First-principles data

## adsorbed Al(CH3)3 on the Al/Sc-terminated (111) surface of Al3Sc at a cyclopentadienyl precoverage of 3.0 nm⁻², lateral cell area: 2.03 nm²
rev-vdW-DF2 results
remark: this method missed its lab check on clean surfaces; the surface itself rearranges; may include a further rebuilding of the surface; the clean surface's cell may differ in width; it binds differently on the clean surface
change in E_ads with respect to the pristine surface (positive = less strongly bound): 0.52 eV

## H2 adsorbed on Ru(0001) precovered with 11.8 F per nm², 1.02 nm² cell
r2SCAN+rVV10//rev-vdW-DF2 results
remark: the same calculation in rev-vdW-DF2 missed its lab check on clean surfaces; it may split as it lands; it binds differently on the clean surface
change in E_ads with respect to the pristine surface (positive = less strongly bound): 0.64 eV

## MoH2(EtCp)2 adsorbed on Mo(110) precovered with 9.1 CO per nm², lateral cell area: 1.75 nm²
RPBE//rev-vdW-DF2 results
remark: the same calculation in rev-vdW-DF2 missed its lab check on clean surfaces; an adsorbate's ring lies on the surface, and has nearly left its metal; an adsorbed state may be short-lived; it may split as it lands
change in E_ads with respect to the pristine surface (positive = less strongly bound): 3.50 eV

## CH2 adsorbed on the Ir(111) surface with 1.9 preadsorbed EtCp ligands per nm², lateral cell area: 1.61 nm²
rev-vdW-DF2 results
remark: this method missed its lab check on clean surfaces; an adsorbed state may be short-lived; the clean surface's cell may differ in width
change in E_ads with respect to the pristine surface (positive = less strongly bound): 0.10 eV

## SiH3SiH2SiH2 adsorbed on (100)-oriented CoSi with Co/Si termination after predeposition of 13.7 Si atoms/nm², lateral cell area: 1.17 nm²
optB88-vdW//rev-vdW-DF2 results
remark: the same calculation in rev-vdW-DF2 missed its lab check on clean surfaces; an adsorbate has partly split; an adsorbed state may be short-lived; the clean surface was searched harder than the layer
change in E_ads with respect to the pristine surface (positive = less strongly bound): 1.92 eV

## SiH2Cl2 adsorbed on Si-terminated NbSi2(10-12) precovered with 9.1 Cl per nm², 1.53 nm² cell
RPBE//rev-vdW-DF2 results
remark: the same calculation in rev-vdW-DF2 missed its lab check on clean surfaces; the surface itself rearranges; the layer rearranges into a lower form than its reference; an adsorbed state may be short-lived; it may split as it lands; the layer has a lower arrangement that the search missed; the search may have missed a lower arrangement of the layer; may include a further rebuilding of the surface; it binds differently on the clean surface
change in E_ads with respect to the pristine surface (positive = less strongly bound): 0.21 eV

## Pt(CH2CHCH2)2 adsorbed on Si-terminated PtSi(011) (axes b < a < c) precovered with 3.8 N(CH3)2 per nm², lateral cell area: 1.58 nm²
r2SCAN+rVV10//rev-vdW-DF2 results
remark: the same calculation in rev-vdW-DF2 missed its lab check on clean surfaces; it binds differently on the clean surface
change in E_ads with respect to the pristine surface (positive = less strongly bound): 2.07 eV

## SiH3N(CH3)2(ads) on (Ni,Si)-terminated NiSi(111) with PF3(ads) already present at 2.6 nm⁻², lateral cell area: 1.16 nm²
optB88-vdW//rev-vdW-DF2 results
remark: the same calculation in rev-vdW-DF2 missed its lab check on clean surfaces; the layer rearranges into a higher form than its reference, and a lower one may exist; an adsorbed state may be short-lived; it may split as it lands; it binds differently on the clean surface
change in E_ads with respect to the pristine surface (positive = less strongly bound): 0.04 eV

## SiH2Cl2 adsorbed on Si-terminated TaSi2(10-12) precovered with 7.9 CH3 per nm², 1.53 nm² cell
rev-vdW-DF2 results
remark: this method missed its lab check on clean surfaces; the surface itself rearranges; an adsorbed state may be short-lived; it may split as it lands; the layer has a lower arrangement that the search missed; it binds differently on the clean surface
change in E_ads with respect to the pristine surface (positive = less strongly bound): 0.50 eV

## CH3 adsorption on NiAl(110) terminated by both Al and Ni, bearing 3.0 preadsorbed ethylcyclopentadienyl ligands per nm², lateral cell area: 1.64 nm²
optB88-vdW//rev-vdW-DF2 results
remark: the same calculation in rev-vdW-DF2 missed its lab check on clean surfaces; the clean surface's cell may differ in width
change in E_ads with respect to the pristine surface (positive = less strongly bound): 0.01 eV

## CH2OH adsorbed on the Rh(111) surface with 1.9 preadsorbed EtCp ligands per nm², lateral cell area: 1.57 nm²
RPBE//rev-vdW-DF2 results
remark: the same calculation in rev-vdW-DF2 missed its lab check on clean surfaces; the clean surface's cell may differ in width
change in E_ads with respect to the pristine surface (positive = less strongly bound): 0.12 eV

## SiH2Cl2 adsorbed on Si-terminated CoSi2(111) carrying 4.0 preadsorbed C5H5 per nm², lateral cell area: 1.49 nm²
r2SCAN+rVV10//rev-vdW-DF2 results
remark: the same calculation in rev-vdW-DF2 missed its lab check on clean surfaces; the layer has a lower arrangement that the search missed; the clean surface's cell may differ in width
change in E_ads with respect to the pristine surface (positive = less strongly bound): -0.09 eV

## Ti(C6H6)2 adsorbed on a silicon-terminated C54 TiSi2(111) surface already carrying 1.7 C6H6 per square nanometer, lateral cell area: 1.82 nm²
r2SCAN+rVV10//rev-vdW-DF2 results
remark: the same calculation in rev-vdW-DF2 missed its lab check on clean surfaces; it binds differently on the clean surface
change in E_ads with respect to the pristine surface (positive = less strongly bound): -0.06 eV

## SiH3SiHSiH3 adsorbed on Si-terminated Mo3Si(110) precovered with 8.9 Cl per nm², 1.35 nm² cell
RPBE//rev-vdW-DF2 results
remark: the same calculation in rev-vdW-DF2 missed its lab check on clean surfaces; the layer rearranges into a higher form than its reference, and a lower one may exist; an adsorbate has partly split
change in E_ads with respect to the pristine surface (positive = less strongly bound): 3.47 eV

## SiH2Cl2 adsorbed at 13.4 Si nm⁻² precoverage on the Ni-terminated δ-Ni2Si(100) surface (axes b<a<c), lateral cell area: 1.05 nm²
RPBE//rev-vdW-DF2 results
remark: the same calculation in rev-vdW-DF2 missed its lab check on clean surfaces; it may split as it lands; it binds differently on the clean surface
change in E_ads with respect to the pristine surface (positive = less strongly bound): 1.27 eV

## Al(CH3)2Cl adsorbed on Al-terminated RuAl(100) precovered with 2.5 Me-amd per nm², 1.61 nm² cell, Me-amd: N,N'-dimethylacetamidinate
optB88-vdW//rev-vdW-DF2 results
remark: the same calculation in rev-vdW-DF2 missed its lab check on clean surfaces; the clean surface's cell may differ in width
change in E_ads with respect to the pristine surface (positive = less strongly bound): 0.29 eV

## CH3 adsorbed on Al-terminated θ-CuAl2(001) precovered with 2.2 Me-amd per nm², 1.83 nm² cell, Me-amd: N,N'-dimethylacetamidinate
r2SCAN+rVV10//rev-vdW-DF2 results
remark: the same calculation in rev-vdW-DF2 missed its lab check on clean surfaces; the layer has a lower arrangement that the search missed; the clean surface's cell may differ in width
change in E_ads with respect to the pristine surface (positive = less strongly bound): -0.08 eV